1. wurtzite AlN [P63mc], Y on Al's site next to Zn on Al's site, charge 0, spin 1/2, about Cs symmetry, nucleus: N with 4 Al at 1.89 to 1.90 Å, 2.99 Å from the atom with the most spin, mean of 2 alike: HSE isotropic ¹⁴N hyperfine coupling a 1.52 MHz, axial ¹⁴N hyperfine coupling b (A∥ = a + 2b) 1.23 MHz, quadrupole coupling eQVzz/h of ¹⁴N -0.15 MHz, field-gradient asymmetry η 0.62, net spin on the atom (in its Voronoi cell) 0.020 electrons, net s spin on the atom (in its PAW sphere) 0.001 electrons
2. gallium nitride, interstitial nitrogen complexed with a germanium dopant on a gallium site ($\mathrm{N_{i}}$–$\mathrm{Ge_{Ga}}$), charge +1, spin 1/2, about C1 symmetry, nucleus: N with 4 Ga at 1.93 to 1.96 Å, 2.82 Å from the atom with the most spin: HSE isotropic ¹⁴N hyperfine coupling a 8.18 MHz, axial ¹⁴N hyperfine coupling b (A∥ = a + 2b) 1.97 MHz, quadrupole coupling eQVzz/h of ¹⁴N 0.47 MHz, field-gradient asymmetry η 0.81, net spin on the atom (in its Voronoi cell) 0.036 electrons, net s spin on the atom (in its PAW sphere) 0.003 electrons
3. h-BN [P63/mmc], N on B's site next to interstitial H, at the measured lattice, charge 0, spin 1/2, about Cs symmetry, nucleus: N with 2 N at 1.40 Å, part of the defect and with the most spin: PBEsol on HSE06 geometries isotropic ¹⁴N hyperfine coupling a 24.3 MHz, axial ¹⁴N hyperfine coupling b (A∥ = a + 2b) 34.7 MHz, quadrupole coupling eQVzz/h of ¹⁴N 4.47 MHz, net spin on the atom (in its Voronoi cell) 0.580 electrons